Sr₂CdBi₂ [Cmc2₁, no. 36]
functional: PET-MAD-S 1.6 (machine-learned potential)
lowest zone-center optical phonon frequency (negative if imaginary): 41.18 cm-1

NaBeSb [P-6m2]
functional: PET-OMAD-S (machine-learned potential)
lowest zone-center optical phonon frequency (negative if imaginary): 110.0 cm-1

SnO2 [Pbca], +1.5% biaxial strain in the (001) plane, other dimensions held
functional: rigid-ion Morse (force field)
remark: doubtful: this method may have relaxed the cell to another structure than the given one
lowest zone-center optical phonon frequency (negative if imaginary): 51.19 cm-1

calcium metavanadate (CaV₂O₆) [C2/m, no. 12], -4.5% biaxial strain in the (001) plane
functional: r2SCAN meta-GGA
lowest zone-center optical phonon frequency (negative if imaginary): 113.7 cm-1
average high-frequency dielectric constant: 3.883
isotropically averaged refractive index n(λ → ∞): 1.971

lanthanum oxyselenide (La₂O₂Se) [I4/mmm, no. 139], -1% biaxial strain in the (001) plane
functional: r2SCAN meta-GGA
lowest zone-center optical phonon frequency (negative if imaginary): 78.90 cm-1
average κ_L at 300 K: 10.19 W/mK
lattice thermal conductivity perpendicular to the c axis at 300 K: 12.64 W/mK
lattice thermal conductivity parallel to c (300 K): 5.282 W/mK
isotopically pure lattice thermal conductivity κ_pure at 300 K, averaged over x, y and z: 10.40 W/mK

TiAu₄ [I4/m, no. 87], +2.4% biaxial strain in the (110) plane
functional: AM05
lowest zone-center optical phonon frequency (negative if imaginary): 83.17 cm-1

HgZn₃Se₂Te₂ [R3m, no. 160], -1% uniaxial strain along [1-100]
functional: MACE-MPA-0 (machine-learned potential)
lowest zone-center optical phonon frequency (negative if imaginary): 24.42 cm-1

SiSSe [C2/m, no. 12], -3% biaxial strain in the (001) plane
functional: SevenNet-0+D3(BJ) (machine-learned potential)
lowest zone-center optical phonon frequency (negative if imaginary): 62.71 cm-1